{"compound": "Ti diffusion along the coincidence interface of Mo(110) with Ti-terminated TiN(111)", "system": "14:13 surface unit cells, twist angle 0.8°, in-plane strain in TiN of 0.2% and -2.7%", "method": "r2SCAN", "remark": "this method missed its lab check; an idealized interface", "segregation energy referenced to the solute's lowest-energy site in bulk Mo (negative values favor segregation) [eV]": 0.16}
{"compound": "amorphous InGaZnO4 with 6.9 OH per nm²", "system": "band of the bend of OH bonded to Ga and In (the 2nd highest in wavenumber of 4 such; one mode per cell) at the reacting site before the step O-H* + O-WF5* → (O)2WF4* + HF (earlier: WF6 binds at O-H and loses F as HF), 1.2 nm² cell", "method": "r²SCAN+rVV10", "remark": "such values missed their lab check in r2SCAN+rVV10; one small patch, and a learned potential made the glass", "harmonic vibrational frequency [cm-1]": 1026, "harmonic frequency with H replaced by D [cm-1]": 768}
{"compound": "Pca2₁ ZrO₂ with 3.12% Al on cation sites and 1.56% H on anion sites", "system": "cell relaxed to zero stress, single Zr₃₁AlO₆₃H SQS, all units switched together via the tetragonal structure", "method": "HSE06 on r²SCAN+rVV10 geometries", "remark": "not checked against measurements", "barrier height for polarization switching [meV per formula unit]": 34.3}
{"compound": "LiNbO3-type LiTaO₃", "system": "Ni at the Li position", "method": "r2SCAN", "number of unpaired electrons (q = +3)": 0.0, "number of unpaired electrons (q = +2)": 1, "number of unpaired electrons (q = +1)": 2, "number of unpaired electrons (q = -1)": 0.0, "local magnetic moment on the Ni atom in charge state +2, within its PAW sphere [Bohr magnetons]": 0.89, "local magnetic moment on the Ni atom in charge state +1, within its PAW sphere [Bohr magnetons]": 1.65}
{"compound": "TaN", "space_group": "Fm3̄m", "system": "free-standing (111) slab, 1.14 nm thick,, 9 atomic planes thick, tantalum outermost on each side", "method": "RPBE on rescaled r²SCAN geometries", "remark": "this method missed its lab check on elements' work functions", "electron work function [eV]": 4.76}
{"compound": "hydroxylated (101) face of α-cristobalite SiO₂ with 4.9 OH nm⁻² present as single silanols", "system": "band of the Ge-O stretch of OH bonded to Ge (mixed with the Ge-O stretch of O bonded to Ge and Hf; the higher in wavenumber of 2 such; one mode per cell) at the reacting site after the step Ge-O-H* + Hf(NMe2)4 → Ge-O-Hf(NMe2)3* + HNMe2 (earlier: GeCl4 binds at O-H and loses Cl as HCl, then H2O replaces the grafted group's Cl with OH, releasing HCl (three times)), lateral cell size 1.6 nm²", "method": "r²SCAN+rVV10", "remark": "the product may have lower forms", "mean internuclear distance r of the bonds taking part in the stretch [Å]": 1.744, "Cartesian spring constant between the bonded atoms along the internuclear axis [eV/Å²]": 24.6, "relative weight of the specified vibration in the band [%]": 49}
{"compound": "wurtzite AlN", "system": "defect pair of a N-site vacancy and Mg at the Al position, charge +1, spin 1/2, about Cs symmetry, nucleus: Al with 3 N at 1.83 to 1.85 Å, with the most spin, mean of 2 alike", "method": "DD-PBE0 on HSE06 geometries", "e²qQ/h of ²⁷Al [MHz]": 23.0, "Voronoi atomic spin population ρ [electrons]": 0.218}
{"compound": "β-ZrF₄(100) plus one ZrF₄ formula unit", "system": "reaction Zr(tfac)2* + F* + Htfac(g) → Zr(tfac)3* + HF(g) (tfac = trifluoroacetylacetonate) at the added Zr atom (originally bonded to 6 F), lateral cell area of 1.54 nm²", "method": "r²SCAN+rVV10", "remark": "not checked against measurements; crowded by its periodic images", "ΔE_rxn for the ligand-uptake step [eV]": -0.13}
{"compound": "gaseous MgF", "system": "name: magnesium monofluoride", "method": "binary-encounter-Bethe (BEB) theory on Hartree-Fock orbitals with an ωB97M-V threshold", "remark": "this method missed its lab check", "peak total electron-impact ionisation cross-section [Å²]": 3.82}
{"compound": "Ga-Zn-O in the amorphous phase (Ga:Zn at. ratio 2:1)", "system": "Zn atom (with a share of the trapped electrons; neighbours O at 1.99, 2.02 and 2.26 Å; nearest metal Ga at 2.41 Å; 2.09 Å from the defect) at an O vacancy (charge 0; the missing O was bonded to 2 Ga and 2 Zn; nearest metals Zn at 2.1 Å, Ga at 2.2 Å, Ga at 2.2 Å, Zn at 2.3 Å and Ga at 3.5 Å)", "method": "r2SCAN", "remark": "a learned potential made the glass", "change in atomic-sphere s occupancy Δn_s (same atom, with the defect minus without)": 0.12}
{"compound": "NbN", "space_group": "P6̄m2", "system": "vacancy-mediated Mn diffusion, Nb-site species + V_Nb pair, chemical-potential range cut off by elemental precipitation or spontaneous vacancies, stability against other compounds not imposed", "method": "RPBE on r²SCAN geometries", "remark": "the same calculation in r2SCAN missed its lab check; diffusion in real samples may be far faster", "Nb-rich activation energy for diffusion via equilibrium vacancies [eV]": 5.38, "N-rich activation energy for diffusion via equilibrium vacancies [eV]": 3.47}
{"compound": "bare GaN(10-10)", "system": "ordered monolayer of the carboxylic acid C11H5F17O2 (R-COOH → RCOO* + H*, R = 1H,1H,2H,2H-perfluorodecyl, H* on a surface anion), 2.03 molecules per nm², 1 per cell", "method": "BEEF-vdW on rev-vdW-DF2 geometries", "remark": "not checked against measurements", "average reaction energy per adsorbate (uncoated surface and gas as reference, negative = favourable) [eV]": -3.92}
{"compound": "wurtzite ZnO", "space_group": "P63mc", "system": "Li on Zn's site next to S on O's site, charge 0, spin 1/2, about Cs symmetry, nucleus: Zn with 3 O at 1.93 to 1.95 Å and 1 S at 2.30 Å, 2.3 Å from the atom with the most spin", "method": "PBEsol on HSE06 geometries", "remark": "this charge is never the stable one", "eQV_zz/h (⁶⁷Zn) [MHz]": 15.9, "Voronoi atomic spin population ρ [electrons]": 0.015}
{"compound": "a-In-Ga-Zn-O (In:Ga:Zn = 5:1:6) containing an F_i defect", "method": "HISS", "remark": "a learned potential made the glass; not checked against measurements; a lower hop is often missed; one hop doesn't show how mobile it is", "σ_site of the lowest single-jump barrier for F migration, charge -1 [eV]": 0.51}
{"compound": "Ir", "space_group": "Fm3̄m", "system": "Sb on a lattice site", "method": "RPBE on r²SCAN geometries", "remark": "not checked against measurements", "Sb defect formation energy (reference: elemental bulk Sb) [eV]": 1.18}
{"compound": "Ge(111), with one H on each top Ge atom", "system": "etch step H(g) → H (on the site's neighbour Ge), with the surface's Ge-Ge parted (the first reaction of H• near the Ge-Ge back bond of (*Ge)3GeH), 1.25 nm² cell", "method": "HSE06-D3(BJ)//r²SCAN+rVV10", "remark": "not checked against measurements", "reaction energy from separated reactants to product [eV]": -0.61}